We ran hybrid DFT (HSE06) on Ca1 I1 N1 Sr1 (R3m) and found that its computed VBM–CBM gap is 3.1 eV.
When Nb1 O4 W1 (I41md) (lattice parameters set to WVO4 values) is calculated with DFT-PBEsol, the computed VBM–CBM gap is 0.0 eV.